Computed values

According to PBE+D3(BJ), a neutral vacancy on the Sb sublattice in tetradymite-type Sb2SeTe2 (35-atom cell, from the pure elements) has a formation energy E_f of 1.91 eV. At the PET-OMAD-S (machine-learned potential) level, a neutral vacancy on the Se sublattice in Cd4SSeTe2 (space group R3m, no. 160) (32-atom cell, from the pure elements) shows a formation energy E_f of 2.62 eV. According to MACE-MPA-0 (machine-learned potential), a neutral vacancy on the Sc sublattice in ScCu2AlO4 (space group P-3m1, no. 164) (32-atom cell, from the pure elements) has a formation energy E_f of 9.47 eV. According to r2SCAN, a neutral vacancy on the C sublattice (next to 3 Si and 1 Sn) in SnSi4C5 (space group I-4, no. 82) (30-atom cell, from the pure elements) (remark: doubtful: it includes the strain energy of another functional's geometry) has a formation energy E_f of 3.85 eV. At the r2SCAN level, a neutral Ti-on-Se antisite in TiSe (space group Pnma) (32-atom cell, Se-rich) (remark: doubtful: it includes the strain energy of another functional's geometry) shows a formation energy E_f of 7.84 eV. At the r2SCAN level, neutral C in an interstitial position in FePtNi (space group Cm, no. 8) (36-atom cell, from the pure elements) (remark: doubtful: it includes the strain energy of another functional's geometry) shows a formation energy E_f of 1.01 eV. According to MACE-MPA-0 (machine-learned potential), a neutral vacancy on the O sublattice (site 3 of 3) in theta-alumina (30-atom cell, O-rich) has a formation energy E_f of 7.89 eV. According to PBE, a neutral Hg-on-Zn antisite (site 3 of 3) in MgHgZn3S5 (space group Cm) (30-atom cell, from the pure elements) (remark: doubtful: it includes the strain energy of another functional's geometry) has a formation energy E_f of 1.59 eV. At the r2SCAN level, a neutral vacancy on the W sublattice (8-fold site) in W5Ge3 (space group P63/mcm, no. 193) (32-atom cell, Ge-rich) shows a formation energy E_f of -1.20 eV. According to PBE+D3(BJ), neutral Pb on the Cd site in Na2CdPb (space group F-43m, no. 216) (32-atom cell, from the pure elements) (remark: doubtful: it includes the strain energy of another functional's geometry) has a formation energy E_f of 0.44 eV. According to PET-OMat-S (machine-learned potential), a neutral vacancy on the N sublattice (next to 5 Cr and 1 Zr) in ZrCr2N3 (space group Fmmm, no. 69) (24-atom cell, from the pure elements) has a formation energy E_f of 1.52 eV. At the PET-OMat-S (machine-learned potential) level, neutral Li in an interstitial position in Pb2SnO3 (space group P21/m, no. 11) (24-atom cell, from the pure elements) (remark: doubtful: it includes the strain energy of another functional's geometry) shows a formation energy E_f of -0.10 eV. According to PBEsol, a neutral C vacancy (site 2 of 2) in SnC (space group P63mc) (under +0.8% of biaxial strain in the (0001) plane, 32-atom cell, C-rich) (remark: doubtful) has a formation energy E_f of 0.19 eV. According to LDA, a neutral H interstitial in SiGe (space group P1) (36-atom cell, Ge-rich) (remark: doubtful: it includes the strain energy of another functional's geometry) has a formation energy E_f of 0.79 eV. At the PBE level, a neutral vacancy on the Cu sublattice in 3R-CuRhO2 (under +3% of biaxial strain in the (0001) plane, 28-atom cell, from the pure elements) (remark: doubtful: it includes the strain energy of another functional's geometry) shows a formation energy E_f of 0.44 eV. According to PBE+D3(BJ), a neutral O interstitial in BiSb3Te6 (space group Cm) (30-atom cell, from the pure elements) (remark: doubtful) has a formation energy E_f of -0.78 eV.